DFT results

Task: estimate the HSE12s result for Nb4AlC3 (P63/mmc).
Answer: DOS within ~0.4 eV of EF 0.260 states/eV per atom

Q: What does HSE06 give for In substituting for Ge (4-fold site) in Sr2Pt4AlGe3 (P-4m2) (1 in 12)?
A: The DOS within ~0.4 eV of EF is 0.429 states/eV per atom.

Task: estimate the optPBE-vdW result for W substituting for Sc in ScNbC2 (P63/mmc) (1 in 8).
Answer: DOS within ~0.4 eV of EF 0.369 states/eV per atom

Task: estimate the mBEEF result for orthorhombic Rh5W3 (Amm2).
Answer: DOS within ~0.4 eV of EF 0.726 states/eV per atom

Q: What does r²SCAN-L give for hexagonal P3V5 (P63/mcm)?
A: The DOS within ~0.4 eV of EF is 0.882 states/eV per atom.

Q: What does vdW-DF-cx give for orthorhombic AgAu4Cu2 (Pbam)?
A: The DOS within ~0.4 eV of EF is 0.305 states/eV per atom.

Task: estimate the r²SCAN+rVV10 result for As substituting for Se (AsSe) in monoclinic Nb3SeTe7W (Cm) (substitution level 1/4) (remark: doubtful: the cells may differ in a second way, such as a distortion that only some of them made, so their differences needn't come from the stated change).
Answer: DOS within ~0.4 eV of EF 0.590 states/eV per atom

Task: estimate the rMS-RPBEl result for Te substituting for Se (TeSe) (4-fold site) in trigonal Cr4Se8Ti (P-3m1) (substitution level 1/16).
Answer: DOS within ~0.4 eV of EF 0.312 states/eV per atom, spin polarization near the Fermi level 51.70 %, net spin magnetisation per cell 23.58 μ_B and largest local spin magnetic moment μ_spin 3.095 μ_B